First-principles data

## amorphous Al2O3 with a surface OH density of 7.2 nm⁻², surface Al atom (bonded to 4 O, and to N of the adsorbate; 1.8 Å below the adsorbate-free surface's top heavy atom) beside intact adsorbed Hf(NEtMe)4, 0.45 nm⁻² coverage
r2SCAN ΔSCF on r2SCAN+rVV10 geometries results
remark: its lab check passed, but had no case like this; one small patch, and a learned potential made the glass; the surface is metastable, as it has a lower form; its calibration, in a metal, may not carry over; at best metastable, as a reacted form is lower
core-level Al 2p3/2 binding energy (from the vacuum level of the adsorbate-free surface, calibrated to one measured line): 79.42 eV

## AlN (0001) face with adsorbed fluorine (F/top-layer Al atomic ratio = 0.75), surface Al atom (bonded to F and 3 N; 1.7 Å below the adsorbate-free surface's top heavy atom; one of 2 alike) beside reacted GaMe3 (split into C2H6Ga (on Al and F) and CH3 (on Al)), 1.00 nm⁻² coverage
HSE06 ΔSCF on r2SCAN+rVV10 geometries results
remark: its lab check passed, but had no case like this; the slab has an unscreened polarization field; the slab's own field lowers the top's lines by roughly 0.55 eV against the substrate's; its calibration, in a metal, may not carry over; other products may be lower
core-level Al 2p3/2 binding energy (from the vacuum level of the adsorbate-free surface, calibrated to one measured line): 79.54 eV